Simulation summary

Q: What does DD-PBE0 on HSE06 geometries give for the O_i-Zn_Si complex in Si (charge -1, spin 1/2, about Cs symmetry, nucleus: Si with 4 Si at 2.32 to 2.37 Å, 2.32 Å from the atom with the most spin, mean of 2 alike) (remark: the isotropic part lacks core polarization)?
A: The isotropic ²⁹Si hyperfine coupling a is -21.6 MHz and the axial ²⁹Si hyperfine coupling b (A∥ = a + 2b) is -3.00 MHz.